[DD-r2SCAN] monoclinic HfO2 (space group P21/c), F on O's site next to Lu on Hf's site, on the O site with 3 Hf neighbours at a mean 2.08 Å, net spin 0 μB at charge 0 and 1 μB at charge -1 (remark: depends on the cell's size; such values missed their lab check): relaxation energy (charge 0, from the geometry of charge -1) = 1.14 eV, Huang Rhys factor (charge 0, from the geometry of charge -1) = 29, effective phonon energy (charge 0, along the 0/-1 configuration coordinate) = 34 meV, effective phonon energy (charge -1, along the 0/-1 configuration coordinate) = 31 meV
[DFT-HSE06] diamond cubic Si, iron–carbon defect pair (Fe_{i}–C_{Si}), overall spin moment 3 μB when the defect charge is +1, 2 μB when it is 0, metastable arrangement when it is +1 (remark: the pair isn't bound at some charges; such values missed their lab check): relaxation energy (charge +1, from the geometry of charge 0) = 0.11 eV, Huang Rhys factor (charge +1, from the geometry of charge 0) = 4.4, effective phonon energy (charge +1, along the +1/0 configuration coordinate) = 26 meV, relaxation energy (charge 0, from the geometry of charge +1) = 0.11 eV, Huang Rhys factor (charge 0, from the geometry of charge +1) = 4.1, effective phonon energy (charge 0, along the +1/0 configuration coordinate) = 26 meV